Computed values

crystal; symmetry; system; theory; remark; result
reaction MoCp2Cl2* + Al(CH3)2* → MoCp2Cl* + Al(CH3)2Cl* on Mo(110); -; -; harmonic transition-state theory on rev-vdW-DF2; "this method missed its lab check on barriers; only an estimate, as no saddle converged"; "base-10 logarithm of the per-site forward rate constant in s⁻¹ at 200 °C and unit coverages 0.1; base-10 logarithm of the per-site forward rate constant in s⁻¹ at 300 °C and unit coverages 2.3; base-10 logarithm of the per-site forward rate constant in s⁻¹ at 400 °C and unit coverages 3.8; log10 of the reverse rate constant in s⁻¹ at 300 °C, per site at unit coverages -21.7"
H-precovered Si(001)-(2×1), reaction site excepted, with one Ga atom in the subsurface directly under the site; -; reaction Si2H6(g) → SiH3* + SiH3* (dissociative adsorption) at the two atoms of one dimer (bare Si and bare Si), 2.36 nm² supercell; r2SCAN+rVV10; -; "Si-Si distance at the transition state (a bond that the reaction forms, shorter of two) 2.54 Å; Si-Si distance at the transition state (a bond that the reaction forms, longer of two) 2.88 Å; TS bond length of the Si–Si bond that is cleaved 2.43 angstrom; νi(TS), lower bound 213 cm^-1"
excess Zn atom dissolved in OSG (SiCOH) with 1 methyl : 3 Si; -; for q = +1, averaged over cells with only the lowest-energy site of each counted; r²SCAN; "this method missed its lab check; the glass is a bond-switching model"; shortest Zn–X distance (X = any atom) 2.13 angstrom
alpha-quartz silicon(IV) oxide; P3221, no. 154; aluminum–boron complex (AlSi–BSi), charge -1, spin 1/2, about C1 symmetry, nucleus: Si with 4 O at 1.59 to 1.63 Å, 3.24 Å from the atom with the most spin; HSE; "HSE06, which gave the structure, may spread the hole too far; the isotropic part lacks core polarization"; "A_iso(²⁹Si) 2.27 MHz; ²⁹Si anisotropic HFCC A_aniso (A∥ = A_iso + 2A_aniso) -0.41 MHz"
a shorted capacitor of wurtzite GaN (0001) between Cr(110) electrodes; -; 8 cation planes thick, bcc Cr strained to fit the film, single domain, planes counted from the interface that the polarization points away from; r2SCAN+rVV10; "not checked against measurements; an interface reacted"; "cation–anion polar displacement along the film normal in cation plane 7 0.66 angstrom; cation–anion polar displacement along the film normal in cation plane 8 0.72 angstrom"
a free-standing (111) film of 6 cation layers cut from cubic (fluorite, Fm-3m) CeO2; -; bare; r2SCAN+rVV10; not checked against measurements; "tensile (+) or compressive (−) surface stress along the cell's 7.67 Å axis 3.57 N/m; surface stress τ transverse to the 7.67 Å unit-cell edge (τ > 0 tensile) 3.55 N/m; magnitude of the surface shear stress along the 7.67 Å cell edge 0.00 N/m"
reaction SeCl4(g) → SeCl3(g) + Cl(g); -; -; PBE0-D3(BJ)//ωB97X-D3(BJ); not checked against measurements; BDE at 0 K 1.87 eV
Ga on Hf's site near the interface of amorphous HfO2 on amorphous InGaZn4O7; -; 0.7 Å into the amorphous HfO2 from interface 1, at a site bonded to 5 O; HSE; "one site in one model; this method missed its lab check"; effective electron correlation energy, U_eff, of the defect in charge state 0 -0.43 eV
dissociative electron attachment to gas-phase ZrCl3(NCO) yielding ZrCl2(NCO)⁻ + Cl; -; -; r2SCAN-D4//ωB97X-D3(BJ); "not checked against measurements; a ground state's spin is unsure"; reaction threshold energy from thermochemistry at 0 K 3.65 eV
Ru(0001), with a full layer of H in fcc hollows; -; reaction HfCl4 → HfCl3* + Cl*, 1.01 nm² cell; r2SCAN+rVV10; this method missed its lab check on barriers; "barrier height measured from the adsorbed state 0.93 eV; transition-state level, with the zero of energy at the separated reactants 0.43 eV"
tetraboron carbide (B4C); Cm, no. 8; substitutional hydrogen on the carbon site (HC), 2a site, 4-fold coordinated by B, average neighbour distance 1.56 Å, at the chemical potentials giving the lowest formation energy, μ_H = -0.71 eV and μ_C = -0.55 eV referenced to the elements; r2SCAN with HSE06 band edges; not checked against measurements; "E_f(q = +1, EF = E_VBM) 2.37 eV; E_f(q = 0, EF = E_VBM) 2.81 eV; E_f(q = -1, EF = E_VBM) 3.91 eV; formation energy with the Fermi level at midgap 2.01 eV"
amorphous HfO2 with 6.7 OH per nm²; -; "reaction [C2F3O2]* + HfCl4 → Cl* + [C2F3O2]HfCl3* at a full inhibitor layer of CF3COOH (bound by CF3COOH + OH* → C2O2F3* + H2O; 4.2 per nm²), 1.19 nm² cell"; rev-vdW-DF2//r2SCAN+rVV10; "not checked against measurements; from a constrained structure, not a true saddle; one patch of a glass that a learned potential made; the constraint may raise the top"; transition-state level, with the zero of energy at the separated reactants 0.19 eV
wurtzite ZnO; P63mc; Ag on Zn's site next to interstitial H, charge 0, Cs symmetry, local vibrational mode: the 2nd highest of 4, a bend or wag of H across its bond to O; r²SCAN; -; "harmonic vibrational wavenumber 728 cm^-1; harmonic vibrational frequency with ¹⁸O substituted for ¹⁶O at an O site 0.98 Å from the defect H atom 725 cm^-1"
α-beryllium monoxide; -; substitutional germanium on the beryllium site (GeBe), defect charge +2, concentration 1e20 cm⁻³, carrier-phonon scattering not included; r2SCAN + T-matrix and Boltzmann transport; "this method missed its lab check on dopants that give free carriers; the defect's scattering is probably a little low"; "mean inverse phonon lifetime at 3 THz from defect-induced force-constant changes alone 0.30 ns⁻¹; mean inverse phonon lifetime at 4 THz from defect-induced force-constant changes alone 1.1 ns⁻¹; mean inverse phonon lifetime at 6 THz from defect-induced force-constant changes alone 6.5 ns⁻¹; mean inverse phonon lifetime at 8 THz from defect-induced force-constant changes alone 29 ns⁻¹; mean inverse phonon lifetime at 12 THz from defect-induced force-constant changes alone 67 ns⁻¹; mean inverse phonon lifetime at 16 THz from defect-induced force-constant changes alone 140 ns⁻¹"
model 2 of the a-SiO2/a-InGaZnO4 interface with a nearby oxygen vacancy; -; 3.2 Å into the amorphous InGaZnO4 from interface 1, total charge +2, reaction: H in the O vacancy + H on a nearby anion → the vacancy + H2; r²SCAN; "one path at one site in one model; the products have a lower arrangement; the end differs between HSE06 and r2SCAN; only H's modes are counted, with one too many at the saddle; not checked against measurements"; "ZPE(TS) − ZPE(initial state), H isotope -0.132 eV; ΔE_ZPE‡ (forward, D) -0.093 eV; ΔE_ZPE,rev (H) 0.012 eV; ZPVE correction to the reverse reaction barrier with D 0.008 eV; ZPE correction to ΔE_rxn with ordinary hydrogen (protium) -0.143 eV; zero-point energy contribution to ΔE of reaction, with deuterium -0.101 eV"
formation of Zn(N(CH3)2)(CH3) and SiH3CH3 from Zn(CH3)2 and SiH3N(CH3)2 by gas-phase ligand exchange; -; -; r2SCAN-D4//ωB97X-D3(BJ); not checked against measurements; 298 K reaction enthalpy 17.0 kJ/mol